First-principles data

Q: What does r2SCAN ΔSCF on r2SCAN+rVV10 geometries give for a Hf atom (in Br2HHfO; bonded to O and 2 Br, and to 3 O of the surface) of the adsorbed product of the step O-HfBr3* + H2O → O-HfBr2(OH)* + HBr (earlier: HfBr4 binds at O-H and loses Br as HBr) on hydroxylated monoclinic HfO2(-111), with 2.3 terminal OH and 2.3 bridging OH per nm² (coverage 0.76 per nm²) (remark: its lab check passed, but had no case like this; the product may have lower forms; less sure for a transition metal in a compound)?
A: The Hf 4f7/2 binding energy shift relative to the substrate peak is 0.47 eV, the initial-state contribution to the Hf 4f7/2 core-level shift relative to the substrate peak is 0.28 eV and the Hf 4f7/2 final-state shift vs. the substrate line is 0.19 eV.